Calculated properties

monoclinic HfO2 (P21/c), interstitial H next to interstitial N
functional: hybrid DFT (HSE06)
remark: the host may rearrange around H_i–N_i(-4); H_i–N_i(-4) may not be converged; H_i–N_i can rearrange into a lower defect
spin magnetic moment in the -4 charge state: 0 μ_B

In4AsP3 (Amm2), Ge(P), Wyckoff site 2b, x = 0.5, y = 0, z = 0.37, growth conditions minimizing the defect formation energy
functional: r²SCAN+rVV10 with HSE06 band edges
energy of formation for net charge 0 with the electron chemical potential at the VBM: 1.10 eV
energy of formation for net charge -1 with the electron chemical potential at the VBM: 1.24 eV

α-quartz silica, P(Si)–Sn(Si)
functional: hybrid DFT (HSE06)
spin magnetic moment in the 0 charge state: 1 μ_B

Ca2(C2O4)Cl2·2H2O (C2/m), V(H)
functional: r²SCAN with HSE06 band edges
no-phonon line energy for electron trapping by the defect in charge state 0: 3.37 eV
lattice reorganization energy λ (e⁻ capture, initial q = 0): 1.51 eV
mean energy of the phonons coupled to electron capture by a center of charge 0: 84 meV
lower bound on the electron–phonon coupling strength (Huang–Rhys S) for electron capture at defect charge 0: 18.0
classical barrier for nonradiative electron capture in the 0 charge state: 0.57 eV
peak emission energy E_em for electron capture at charge 0 (if radiative): 1.86 eV

eulytine-type bismuth germanate, Ge(Bi)
functional: r²SCAN with HSE06 band edges
unpaired-spin count for q = +1: 0.00
unpaired-spin count for q = 0: 1
unpaired-spin count for q = -1: 0.00

monoclinic Ba2BiSbO6, F(O), 8j position, fractional coordinates 0.03, 0.27, 0.3, at the defect's most favourable allowed chemical potentials
functional: r²SCAN with HSE06 band edges
defect formation energy at mid-gap: 0.81 eV

Ba4In2Te2Se5 (P4/mbm), V(Ba), Wyckoff position 4g (0.15, 0.66, 0)
functional: hybrid DFT (HSE06)
remark: further charges may be stable
charge-state transition level (0/2-) referenced to the VBM: 0.82 eV
charge-state transition level (0/2-) under the CBM: 1.84 eV

NdAuSn (P6_3mc), (10-10) facet, terminated by AuSn over 2 Nd
functional: DFT (r2SCAN)
isotropic part of the surface stress tensor (positive for tension): 0.7 N/m

rutile germanium dioxide (P4_2/mnm), N(O)–Si(Ge)
functional: DFT (r2SCAN)
charge-state transition level (0/-) referenced to the VBM: 1.60 eV

Ba2ZnAs2 (Ibam), (011) surface, ending in As over Ba
functional: r²SCAN+rVV10
Δz of surface As (positive away from the slab center): -0.01 Å

GaAl7N8 (Cm), C(N), Wyckoff 2a (0.81, 0, 1), at the chemical potential limit that most favors the defect
functional: r²SCAN with HSE06 band edges
defect formation energy at mid-gap: 2.67 eV

Ba2Cu3O5 (Immm), (0 1 1) facet, terminated by a half-occupied layer of Ba over O
functional: DFT (r2SCAN)
WF: 2.25 eV

Rb5InPb8 (R-3m), (0001) facet, terminated by a half-occupied layer of Rb over Pb, from the bulk band edges
functional: DFT (r2SCAN)
CBM depth below vacuum: 1.82 eV

Ba3(BO3)As (P63/mmc), Be on B's site
functional: r²SCAN with HSE06 band edges
charge-state transition level (0/-) referenced to the VBM: 0.05 eV
charge-state transition level (0/-) under the CBM: 2.25 eV

Ba2MgGa3Al4 (P-4m2), (1 1 2) facet, terminated by GaAl over Ba2MgGaAl2
functional: DFT (r2SCAN)
isotropic part of the surface stress tensor (positive for tension): 1.1 N/m

yttrium indium oxide (P6_3cm), (11-20) facet, terminated by O over 2 O, 3 In, 2 O, O and Y6O6
functional: DFT (r2SCAN)
Δz of surface O (positive away from the slab center): -0.06 Å